Simulation summary

We ran GAM on the (11-20) surface of TlMnAsI6 (space group P312) (11.0 Å film) (remark: doubtful: it includes the strain energy of another functional's geometry) and found that its surface energy is 0.02 J/m².
We ran r2SCAN+SOC on a (110)-oriented surface of tetragonal VRh4Pt4 (space group #139) (d_slab = 17.3 Å) (remark: doubtful: it includes the strain energy of another functional's geometry) and found that its surface energy is 2.10 J/m².
When a (100)-oriented surface of orthorhombic Ni3Cu (space group #44) (d_slab = 3.7 Å) is calculated with PBEsol, the surface energy is 2.50 J/m².
We ran HSE06 on the (100) surface of Co2NiAl5 (space group I4mm) (9.9 Å film) (remark: doubtful: it includes the strain energy of another functional's geometry) and found that its surface energy is 1.47 J/m².
When a (010)-oriented surface of orthorhombic BeZnS2 (space group #31) (d_slab = 21.7 Å) is calculated with LDA (remark: doubtful: it includes the strain energy of another functional's geometry), the surface energy is 0.84 J/m².
We ran mBEEF on a (100)-oriented surface of tetragonal TiPtPdAu (space group #119) (d_slab = 7.9 Å) (remark: doubtful: it includes the strain energy of another functional's geometry) and found that its surface energy is 2.01 J/m².
We ran HSE06 on a (11-20)-oriented surface of hexagonal Na6AsBi (space group #187) (d_slab = 13.1 Å) and found that its surface energy is 0.37 J/m².
We ran HSE06 on the (100) surface of Pt5Cu2Ga (space group Pbam) (8.1 Å film) (remark: doubtful: it includes the strain energy of another functional's geometry) and found that its surface energy is 1.95 J/m².
When a (001)-oriented surface of cubic BaNiSn (space group #198) (d_slab = 10.3 Å) is calculated with optB86b-vdW (remark: doubtful: it includes the strain energy of another functional's geometry), the surface energy is 0.94 J/m².
We ran r2SCAN on a (11-20)-oriented surface of rhombohedral Ba2NiP (space group #160) (d_slab = 6.1 Å) (remark: doubtful: it includes the strain energy of another functional's geometry) and found that its surface energy is 0.47 J/m².
We ran LDA on the (110) surface of Ti3FeN (space group Cmcm) (11.4 Å film) (remark: doubtful: it includes the strain energy of another functional's geometry) and found that its surface energy is 2.63 J/m².
When the (11-20) surface of Ta4AuSiC2 (space group P-6m2) (6.3 Å film) is calculated with PBEsol, the surface energy is 2.77 J/m².
When a (11-20)-oriented surface of rhombohedral InGa3N2As2 (space group #160) (d_slab = 9.1 Å) is calculated with PET-MAD-S 1.6 (machine-learned potential), the surface energy is -0.05 J/m².
We ran PBEsol on a (010)-oriented surface of orthorhombic Fe2Pd6Au (space group #69) (d_slab = 11.4 Å) and found that its surface energy is 1.76 J/m².
We ran r2SCAN+D3(BJ) on the (10-10) surface of YPdZn (space group P-62m) (6.2 Å film) and found that its surface energy is 1.67 J/m².
We ran PET-MAD-S 1.6 (machine-learned potential) on a (001)-oriented surface of tetragonal Mo5Al3 (space group #140) (d_slab = 8.8 Å) and found that its surface energy is 2.56 J/m².
When a (100)-oriented surface of monoclinic ZrTi4Ir (space group #12) (d_slab = 16.1 Å) is calculated with r2SCAN, the surface energy is 2.44 J/m².
We ran MS-PBEl on a (010)-oriented surface of orthorhombic Ca2PtAu (space group #38) (d_slab = 5.8 Å) (remark: doubtful: it includes the strain energy of another functional's geometry) and found that its surface energy is 0.93 J/m².
We ran PET-OMat-S (machine-learned potential) on the (110) surface of Sc3Rh2Ag (space group P4/mmm) (6.8 Å film) and found that its surface energy is 1.26 J/m².
When a (100)-oriented surface of orthorhombic BaIrAs2 (space group #63) (d_slab = 11.5 Å) is calculated with r2SCAN, the surface energy is 0.88 J/m².
When the (11-20) surface of SrCaNCl (space group R3m) (3.7 Å film) is calculated with SCAN+rVV10 (remark: doubtful: it includes the strain energy of another functional's geometry), the surface energy is 0.77 J/m².
We ran r2SCAN on a (110)-oriented surface of tetragonal ZrTi4 (space group #87) (d_slab = 13.9 Å) and found that its surface energy is 2.00 J/m².
We ran r2SCAN on a (10-10)-oriented surface of hexagonal Zr3Rh2PdAl3 (space group #189) (d_slab = 18.5 Å) and found that its surface energy is 2.17 J/m².
We ran HSE06 on the (100) surface of NbFeNiGa (space group I-4m2) (3.8 Å film) (remark: doubtful: it includes the strain energy of another functional's geometry) and found that its surface energy is 2.34 J/m².
We ran LDA on the (10-10) surface of Ca6NiAs2 (space group P-62m) (13.6 Å film) (remark: doubtful: it includes the strain energy of another functional's geometry) and found that its surface energy is 0.57 J/m².
When a (010)-oriented surface of orthorhombic Nb3Mo2Ru (space group #65) (d_slab = 13.5 Å) is calculated with PBEsol, the surface energy is 2.75 J/m².
When a (100)-oriented surface of tetragonal PtIn5 (space group #140) (d_slab = 3.5 Å) is calculated with PBEsol, the surface energy is 0.70 J/m².
We ran HSE06 on a (10-10)-oriented surface of trigonal Zr3C2N (space group #164) (d_slab = 11.4 Å) (remark: doubtful: it includes the strain energy of another functional's geometry) and found that its surface energy is 3.92 J/m².
We ran HSE06 on a (001)-oriented surface of orthorhombic CoNiSi (space group #62) (d_slab = 10.5 Å) (remark: doubtful: it includes the strain energy of another functional's geometry) and found that its surface energy is 2.29 J/m².
We ran optB88-vdW on the (100) surface of WRu3 (space group I4/mmm) (7.6 Å film) (remark: doubtful: it includes the strain energy of another functional's geometry) and found that its surface energy is 3.23 J/m².
We ran PBEsol on a (110)-oriented surface of tetragonal Sc5RhIn4 (space group #123) (d_slab = 8.9 Å) and found that its surface energy is 1.21 J/m².
We ran BLYP on the (110) surface of La2IrPd (space group P4/mmm) (7.6 Å film) (remark: doubtful: it includes the strain energy of another functional's geometry) and found that its surface energy is 0.71 J/m².